First-principles data

According to r²SCAN, monoclinic SrCuScSe3 [#11] has a nearest neighbours (Cu–Se) of 2.45 Å, a nearest neighbours (Sc–Se) of 2.68 Å and a nearest neighbours (Sr–Se) of 3.11 Å.
According to r²SCAN, Sr3Zn2In9 [Immm] has a nearest neighbours (Zn–In) of 2.84 Å, a nearest neighbours (In–In) of 2.93 Å, a nearest neighbours (Sr–Zn) of 3.38 Å and a nearest neighbours (Sr–In) of 3.47 Å.
At the r²SCAN level, orthorhombic TmNiGa4 [#63] shows a nearest neighbours (Ni–Ga) of 2.32 Å, a nearest neighbours (Ga–Ga) of 2.59 Å and a nearest neighbours (Tm–Ga) of 2.85 Å.
At the r2SCAN+U level, Mn8O10Cl3 [P1] shows a nearest neighbours (Mn–O) of 1.83 Å and a nearest neighbours (Mn–Cl) of 2.56 Å.
According to r²SCAN, orthorhombic Y3RhPt2In2Sn [#38] has a nearest neighbours (Rh–Sn) of 2.69 Å, a nearest neighbours (Rh–In) of 2.76 Å, a nearest neighbours (Pt–Sn) of 2.88 Å and a nearest neighbours (Y–Pt) of 3.00 Å.
According to r²SCAN, orthorhombic ZrPdGa2 [#63] has a nearest neighbours (Ga–Ga) of 2.54 Å, a nearest neighbours (Pd–Ga) of 2.54 Å and a nearest neighbours (Zr–Pd) of 2.85 Å.
According to r2SCAN+U, triclinic Sr3Co2AmO8 [#1] has a nearest neighbours (Co–O) of 1.88 Å, a nearest neighbours (Am–O) of 2.18 Å and a nearest neighbours (Sr–O) of 2.39 Å.
According to r2SCAN+U+rVV10, monoclinic K2AgFeCl6 [#14] has a nearest neighbours (Fe–Cl) of 2.40 Å, a nearest neighbours (Ag–Cl) of 2.67 Å and a nearest neighbours (K–Cl) of 3.10 Å.
According to r²SCAN, monoclinic Zr2(PO4)2(SO4) [#7] has a nearest neighbours (S–O) of 1.46 Å, a nearest neighbours (P–O) of 1.52 Å and a nearest neighbours (Zr–O) of 1.99 Å.
According to r²SCAN, Li3Y2PuS6 [C2/m] has a nearest neighbours (Li–S) of 2.69 Å, a nearest neighbours (Y–S) of 2.74 Å and a nearest neighbours (Pu–S) of 2.78 Å.
At the r2SCAN+U level, rhombohedral NiTi4(PO4)6 [#148] shows a nearest neighbours (P–O) of 1.51 Å, a nearest neighbours (Ti–O) of 1.86 Å and a nearest neighbours (Ni–O) of 2.13 Å.
At the r2SCAN+U+rVV10 level, monoclinic NaVCl4 [#15] shows a nearest neighbours (V–Cl) of 2.32 Å and a nearest neighbours (Na–Cl) of 2.71 Å.
According to r²SCAN, orthorhombic Mg3Co2Ga3 [#62] has a nearest neighbours (Co–Ga) of 2.30 Å and a nearest neighbours (Mg–Ga) of 2.79 Å.
According to r²SCAN, orthorhombic Ti4PdZn3 [#51] has a nearest neighbours (Ti–Zn) of 2.76 Å and a nearest neighbours (Pd–Zn) of 2.77 Å.
At the r2SCAN+rVV10 level, triclinic RbAg3Br6 [#1] shows a nearest neighbours (Ag–Br) of 2.56 Å and a nearest neighbours (Rb–Br) of 3.30 Å.
According to r²SCAN, monoclinic YPtAl [#11] has a nearest neighbours (Pt–Al) of 2.57 Å and a nearest neighbours (Y–Pt) of 2.78 Å.
At the r²SCAN level, monoclinic MnPd3Ga2 [#10] shows a nearest neighbours (Pd–Ga) of 2.57 Å and a nearest neighbours (Mn–Pd) of 2.68 Å.
According to r²SCAN, tetragonal YCuGa6 [#123] has a nearest neighbours (Ga–Ga) of 2.37 Å, a nearest neighbours (Cu–Ga) of 2.52 Å and a nearest neighbours (Y–Ga) of 3.29 Å.
According to r²SCAN, tetragonal La2Au4Zn3Ga [#115] has a nearest neighbours (Au–Zn) of 2.51 Å, a nearest neighbours (Au–Ga) of 2.60 Å and a nearest neighbours (La–Zn) of 3.38 Å.
At the r2SCAN+U level, Cu2V3Sb(PO4)6 [P1] shows a nearest neighbours (P–O) of 1.48 Å, a nearest neighbours (V–O) of 1.88 Å, a nearest neighbours (Sb–O) of 1.93 Å and a nearest neighbours (Cu–O) of 1.94 Å.
According to r²SCAN, orthorhombic VRuSi [#46] has a nearest neighbours (Ru–Si) of 2.36 Å and a nearest neighbours (V–Si) of 2.49 Å.
According to r²SCAN, monoclinic K2GeF8 [#12] has a nearest neighbours (F–F) of 1.42 Å, a nearest neighbours (Ge–F) of 1.80 Å and a nearest neighbours (K–F) of 2.64 Å.
According to r2SCAN+rVV10, InSnAsSe [P3m1] has a nearest neighbours (Sn–As) of 2.64 Å and a nearest neighbours (In–Se) of 2.65 Å.
At the r2SCAN+rVV10 level, monoclinic C17H15CdNO6 [#15] shows a nearest neighbours (H–C) of 1.08 Å, a nearest neighbours (C–O) of 1.26 Å, a nearest neighbours (N–C) of 1.34 Å, a nearest neighbours (C–C) of 1.38 Å and a nearest neighbours (N–Cd) of 2.27 Å.